Q: What does r2SCAN give for cubic Mo3Zn [#223]?
A: The density is 9.804 g/cm³, the mean distance to the nearest neighbour is 2.537 Å, the lattice constant a is 4.928 Å and the mean distance from the Zn site to its 12 nearest neighbours is 2.755 Å.

Q: What does r2SCAN+D3(BJ) give for trigonal Hf4PtS6Se4 [#156]?
A: The density is 6.894 g/cm³, the mean distance to the nearest neighbour is 2.545 Å, the lattice constant a is 3.662 Å, the lattice constant c is 29.39 Å and the mean distance from the Pt site to its 6 nearest neighbours is 2.457 Å.

Task: estimate the HSE06 result for tetragonal ordered Sc0.4In0.2Ga0.4N [#107].
Answer: density 6.315 g/cm³, mean distance to the nearest neighbour 2.141 Å, lattice constant a 3.147 Å, lattice constant c 22.00 Å and mean distance from the Ga site to its 6 nearest neighbours 2.197 Å

Task: estimate the r2SCAN result for Tl2Au2Se3S [Amm2].
Answer: density 8.198 g/cm³, mean distance to the nearest neighbour 2.683 Å, lattice constant a 3.623 Å, lattice constant b 10.90 Å, lattice constant c 10.99 Å and mean distance from the Tl site to its 14 nearest neighbours 3.598 Å

Q: What does r2SCAN give for SrSi2 [P-3m1]?
A: The density is 3.384 g/cm³, the mean distance to the nearest neighbour is 2.674 Å, the lattice constant a is 3.975 Å, the lattice constant c is 5.158 Å and the shortest distance from Sr to another atom is 3.169 Å.
In the lab, SrSi2 (cubic, P4332) shows a density of 3.35 g/cm³.

Q: What does r2SCAN+rVV10 give for trigonal Zr2SnS6 [#164]?
A: The density is 3.976 g/cm³, the mean distance to the nearest neighbour is 2.568 Å, the lattice constant a is 3.670 Å, the lattice constant c is 17.67 Å and the mean distance from the Zr site to its 6 nearest neighbours is 2.565 Å.

Q: What does r2SCAN give for hexagonal Mg6CuGa2 [#189]?
A: The density is 3.413 g/cm³, the mean distance to the nearest neighbour is 2.791 Å and the mean distance from the Cu site to its 11 nearest neighbours is 2.835 Å.

Q: What does r2SCAN give for NiAs-type TiS?
A: The density is 4.476 g/cm³, the mean distance to the nearest neighbour is 2.476 Å, the lattice constant a is 3.267 Å, the lattice constant c is 6.416 Å and the mean distance from the Ti site to its 6 nearest neighbours is 2.476 Å.
In experiments on it, the density is 4.46 g/cm³ and a = 3.3, c = 6.44 Å (NiAs type, X-ray diffraction).

Task: estimate the r2SCAN result for monoclinic ordered HgMnS1.5Te0.5 [#6].
Answer: density 6.133 g/cm³, mean distance to the nearest neighbour 2.459 Å, lattice constant a 6.359 Å, lattice constant b 4.002 Å, lattice constant c 7.820 Å and β of the conventional cell 91.56 °

Task: estimate the r2SCAN result for monoclinic In3Al3AsN4Sb [#8].
Answer: density 5.662 g/cm³, mean distance to the nearest neighbour 2.112 Å, lattice constant a 12.41 Å, lattice constant b 3.348 Å, lattice constant c 10.47 Å and β of the conventional cell 113.9 °

Q: What does r2SCAN give for monoclinic Co3PdNi8 [#12]?
A: The density is 9.474 g/cm³, the mean distance to the nearest neighbour is 2.460 Å, the lattice constant a is 7.059 Å, the lattice constant b is 7.036 Å, the lattice constant c is 5.598 Å and the β of the conventional cell is 108.4 °.

Task: estimate the r2SCAN result for rhombohedral PbSn4Se5 [#166].
Answer: density 6.458 g/cm³, mean distance to the nearest neighbour 3.017 Å, lattice constant a 4.277 Å, lattice constant c 52.43 Å and mean distance from the Se site to its 6 nearest neighbours 3.025 Å

Q: What does r2SCAN give for tetragonal Ti2W2Ru [#139]?
A: The density is 12.26 g/cm³, the mean distance to the nearest neighbour is 2.670 Å, the lattice constant a is 3.118 Å, the lattice constant c is 15.73 Å and the mean distance from the W site to its 14 nearest neighbours is 2.898 Å.

Q: What does r2SCAN give for orthorhombic CsRbCaFI3 [#44]?
A: The density is 3.900 g/cm³, the mean distance to the nearest neighbour is 3.079 Å, the lattice constant a is 4.445 Å, the lattice constant b is 6.291 Å, the lattice constant c is 20.05 Å and the mean distance from the F site to its 2 nearest neighbours is 2.223 Å.

Q: What does rVV10 give for monoclinic VTeCl [#12]?
A: The density is 5.235 g/cm³, the mean distance to the nearest neighbour is 2.548 Å, the lattice constant a is 14.22 Å, the lattice constant b is 3.334 Å, the lattice constant c is 5.975 Å and the β of the conventional cell is 106.6 °.

Task: estimate the r2SCAN result for tetragonal FeRhSi2 [#123].
Answer: density 7.573 g/cm³, mean distance to the nearest neighbour 2.483 Å, lattice constant a 4.046 Å, lattice constant c 2.879 Å and mean distance from the Rh site to its 8 nearest neighbours 2.483 Å